[r2SCAN] beta-Si3N4 (P63/m), C on Si's site next to a vacancy of N, charge +1, on the N site with 3 Si at 1.73 Å (remark: such values missed their lab check): N 1s XPS binding energy shift from the pristine host (initial-state approximation, one atom 1.8 Å away from the defect center) = 2.30 eV, N 1s binding-energy shift from the defect-free crystal in the initial-state approximation (average of 2 atoms 1.9 Å from the defect center) = 2.06 eV, N 1s XPS binding energy shift from the pristine host (initial-state approximation, one atom 2.8 Å away from the defect center) = 0.57 eV, N 1s binding-energy shift from the defect-free crystal in the initial-state approximation (average of 2 atoms 3.0 Å from the defect center) = 0.67 eV, N 1s binding-energy shift from the defect-free crystal in the initial-state approximation (average of 2 atoms 3.1 Å from the defect center) = 0.47 eV, N 1s binding-energy shift from the defect-free crystal in the initial-state approximation (average of 2 atoms 3.7 Å from the defect center) = 0.29 eV
[r2SCAN] gallium nitride GaN, Sb on the N site (Sb_N), defect charge of 0 (remark: such values missed their lab check): initial-state N 1s core-level binding energy shift relative to the pristine crystal, averaged over 3 atoms at 3.3 Å from the defect center (lower value of 2 inequivalent site types at that distance) = -0.10 eV, average initial-state N 1s core-level shift (CLS, binding-energy scale) from pristine bulk for 6 atoms in the shell 3.3 Å from the defect center, higher in value of the shell's 2 environments = -0.03 eV, N 1s XPS binding energy shift from the pristine host (initial-state approximation, one atom 3.4 Å away from the defect center) = -0.02 eV, N 1s XPS binding energy shift from the pristine host (initial-state approximation, one atom 5.1 Å away from the defect center) = 0.12 eV